## a free-standing (111) film of 2 cation layers cut from polar orthorhombic (Pca21) ZrO2, polar axis c, with 4 H2O taken up on each face per 46 Å² cell
PBEsol on r2SCAN+rVV10 geometries results
remark: not checked against measurements
parent-crystal ΔE vs. bulk monoclinic (P21/c): 52.3 meV per cation